## amorphous Si3N4 with 4.3 NH2 and 4.3 NH per nm², (ethylcyclopentadienyl)(pyrrolyl)ruthenium adsorbed, 1.16 nm² cell
HSE06-D3(BJ)//r2SCAN+rVV10 results
remark: not checked against measurements; one patch of a glass that a learned potential made; the slab has a lower form
molecular adsorption energy, E(surface + molecule) − E(surface) − E(molecule): -1.05 eV

## clean (110) surface of tungsten, (cyclopentadienyl)tris(dimethylamido)hafnium adsorbed on a full inhibitor layer of C6H6 (bound by C6H6 → C6H5* + ½ H2; 2.7 per nm²), less one molecule per cell,, 1.48 nm² cell
r2SCAN+rVV10 results
remark: not checked against measurements
molecular adsorption energy, E(surface + molecule) − E(surface) − E(molecule): -2.20 eV